First-principles data

reduced-density amorphous InGaZnO4 (ρ = 5.24 g cm⁻³), 24 Ga atoms, pristine structure from quench run 2; LAK on r²SCAN geometries (remark: such values missed their lab check; a learned potential made the glass); mean absolute ⁷¹Ga quadrupolar coupling constant C_Q over all sites 16.6 MHz; average magnitude of C_Q(⁷¹Ga) for the 20 Ga atoms bonded to 4 O 16.8 MHz; average magnitude of C_Q(⁷¹Ga) for the 4 Ga atoms bonded to 5 O 15.4 MHz